gaseous ZnMe(OPh), name: methyl(phenoxo)zinc; G0W0@ωB97X-D3(BJ)//ωB97X-D3(BJ) (remark: not checked against measurements); binding energy of occupied level 20 (counted from the highest, with levels of like energy grouped): 22.8 eV; binding energy of occupied level 21 (counted from the highest, with levels of like energy grouped): 23.3 eV; binding energy of occupied level 22 (counted from the highest, with levels of like energy grouped): 25.9 eV; binding energy of occupied level 23 (counted from the highest, with levels of like energy grouped): 30.5 eV
gaseous SnCl4(OMe2), name: tetrachloro(dimethyl ether)tin; G0W0@ωB97X-D3(BJ)//ωB97X-D3(BJ) (remark: not checked against measurements); binding energy of occupied level 20 (counted from the highest, with levels of like energy grouped): 25.7 eV; binding energy of occupied level 21 (counted from the highest, with levels of like energy grouped): 33.2 eV